Computed values

KAgCu$_2$Br$_4$ in I222, orthorhombic | HSE | volume: 30.5 Å³/atom
CsRb2TlCl4 in I4/mmm | GGA-PBEsol (remark: doubtful: the cell and its end members may not have kept one structure) | energy of mixing from Rb3TlCl4 and Cs3TlCl4 in the I4/mmm structure: 3.699 meV/atom